DFT results

We ran r²SCAN+D3(BJ) on a Sb atom occupying a Se lattice site (Sb_Se) in AgSe₂NbO₇ (Cmcm, orthorhombic) (1/8 substitution) (remark: doubtful) and found that its substitution energy is -0.86 eV.
We ran r²SCAN on YSc2InN4 (Cmmm) and found that its calculated largest eigenvalue gap in the neighborhood of the Fermi level is 1.146 eV and its calculated HOMO-LUMO gap is 1.146 eV.
We ran MS-PBEl on an Y atom occupying a La lattice site (Y_La) in TiLaPO (P4/nmm, tetragonal) (1/8 substitution) and found that its N(E) within ~0.4 eV of EF is 0.442 states/eV per atom.
We ran LDA on a (112̄0)-oriented surface of AlYCO (R3̄m, rhombohedral) (6.9 Å thick layer) and found that its ionization energy is 3.76 eV.
When neutral Ne in an interstitial position (Neᵢ) in lithium barium aluminum fluoride (LiBaAlF₆) (P312, trigonal) (relative to the pure elements, supercell of 27 atoms) is calculated with SevenNet-l3i5+D3(BJ) (machine-learned potential), the E_f is 0.65 eV.
We ran vdW-DF-cx on a neutral Mg vacancy defect (Vac_Mg) in magnesium iridium oxide (MgIr₂O₆) (P4₂/mnm, tetragonal) (cell size N_atoms = 36) and found that its N(E) within ~0.4 eV of EF is 0.513 states/eV per atom.
We ran PET-OMat-S (machine-learned potential) on a (110)-oriented surface of SrAsH (P2₁/m, monoclinic) (15.8 Å thick layer) and found that its specific surface energy is 0.28 J m-2.
We ran PBEsol+DMFT on the Co-Pt-Ni compound Co₂Pt₂Ni₃ (R3m, rhombohedral) and found that its maximum long-time d-shell magnetic moment in the paramagnetic phase is 1.488 μ_B, its maximum short-time (τ = 0) d-shell moment is 1.869 μ_B and its QP mass enhancement is 3.178.
When a neutral Sn-on-Ag antisite in Au2AgIn2Sn (P-4m2) (24-atom cell) is calculated with PBEsol (remark: doubtful), the N(E) within ~0.4 eV of EF is 0.323 states/eV per atom.
When potassium pentafluoromanganate(III) (P4/mmm, tetragonal) is calculated with r²SCAN (remark: not the ground state; doubtful), the electron effective mass m* is 3.11 mₑ.
When a (110)-oriented surface of lithium scandium iridium antimonide (LiScIrSb) (F4̄3m, cubic) (9.0 Å thick layer) is calculated with vdW-DF3-opt2, the electron work function is 2.87 eV.
When a (110) slab of platinum digermanide (about 11 Å thick, with palladium in place of the outermost platinum) is calculated with rev-vdW-DF2, the N(E) within ~0.2 eV of EF is 0.355 states/eV per atom.